r2SCAN+rVV10 run on pristine rutile SnO2(110) after adsorption of 3.1 HF/nm², 1.29 nm² surface cell (remark: sensitive to the slab's thickness) finished: mean Bader charge (added F bonded to 1 Sn) = -0.75 e, mean F-Sn bond length (added F bonded to 1 Sn) = 1.961 Å
r2SCAN+rVV10 run on Cl-adsorbed Pd(111) (θ = 15.3 Cl/nm², initially adsorbate-free surface), 0.79 nm² surface cell (remark: a rebuilt layer, which a real surface needn't reach; its electronic state is in doubt; r2SCAN+rVV10's magnetism here may be an artefact) finished: mean Bader charge (added Cl bonded to 2 Pd, with at least one of those over 0.6 Å above it) = -0.40 e, mean Cl-Pd bond length (added Cl bonded to 2 Pd, with at least one of those over 0.6 Å above it) = 2.363 Å
r2SCAN+rVV10 run on a rearranged form of hydroxylated tetragonal SrTiO3(001), SrO-ended, with OH that bridge two Sr and lattice OH, after adsorbing 1.7 HF per nm², 1.21 nm² cell finished: mean Bader charge (added F bonded to 2 Sr) = -0.84 e, mean F-Sr bond length (added F bonded to 2 Sr) = 2.443 Å
r2SCAN+rVV10 run on 4H-SiC(000-1), with one H on each top C atom, after adsorbing 1.0 HF per nm², 0.98 nm² cell (remark: a rebuilt layer, which a real surface needn't reach; on the hexagonally stacked one of this polytype's two terraces) finished: mean Bader charge (added F bonded to 1 Si) = -0.89 e, mean F-Si bond length (added F bonded to 1 Si) = 1.626 Å
r2SCAN+rVV10 run on Ge(110) with one H on every top Ge atom after H→Cl exchange of 4.4 per nm², 1.36 nm² surface cell finished: mean Bader charge (added Cl bonded to 1 Ge) = -0.56 e, mean Cl-Ge bond length (added Cl bonded to 1 Ge) = 2.187 Å
r2SCAN+rVV10 run on Br-adsorbed Mo(100) (θ = 10.1 Br/nm², initially adsorbate-free surface), 0.79 nm² surface cell (remark: r2SCAN+rVV10's magnetism here may be an artefact) finished: mean Bader charge (added Br bonded to 2 Mo) = -0.50 e, mean Br-Mo bond length (added Br bonded to 2 Mo) = 2.621 Å
r2SCAN+rVV10 run on F-adsorbed Ru(10-10) (θ = 26.2 F/nm², initially adsorbate-free surface), 0.92 nm² surface cell (remark: a rebuilt layer, which a real surface needn't reach; its electronic state is in doubt; r2SCAN+rVV10's magnetism here may be an artefact) finished: mean Bader charge (added F bonded to 3 Ru) = -0.63 e, mean F-Ru bond length (added F bonded to 3 Ru) = 2.192 Å
r2SCAN+rVV10 run on initially bare GaN(10-10), after adsorbing 12.2 H per nm², 0.99 nm² cell finished: mean Bader charge (added H bonded to 1 Ga) = -0.41 e, mean H-Ga bond length (added H bonded to 1 Ga) = 1.559 Å
r2SCAN+rVV10 run on amorphous Si3N4 model with F and NH, rearranged, after 5.2 HF per square nanometre have adsorbed, 1.16 nm² surface cell (remark: a rebuilt layer, which a real surface needn't reach; one patch of a glass that a learned potential made) finished: mean Bader charge (added F bonded to 1 Si) = -0.87 e, mean F-Si bond length (added F bonded to 1 Si) = 1.620 Å
r2SCAN+rVV10 run on hydroxylated α-Al2O3(1-102), with 4.1 terminal OH and 4.1 bridging OH per nm², after adsorbing 3.3 HCl per nm², 1.22 nm² surface cell (remark: the starting surface has a lower form) finished: mean Bader charge (added H bonded to 1 O) = 0.61 e, mean H-O bond length (added H bonded to 1 O) = 0.976 Å
r2SCAN+rVV10 run on a rearranged form of α-cristobalite SiO2(101) with NH2, after replacing 1.2 NH2 per nm² by F, 1.63 nm² cell (remark: the surface is metastable, as it has a lower form) finished: mean Bader charge (added F bonded to 1 Si) = -0.87 e, mean F-Si bond length (added F bonded to 1 Si) = 1.584 Å
r2SCAN+rVV10 run on initially bare Cu2O(111), after replacing 7.3 O per nm² by 2 Cl each, 1.24 nm² surface cell (remark: a rebuilt layer, which a real surface needn't reach) finished: mean Bader charge (added Cl bonded to 3 Cu) = -0.53 e, mean Cl-Cu bond length (added Cl bonded to 3 Cu) = 2.274 Å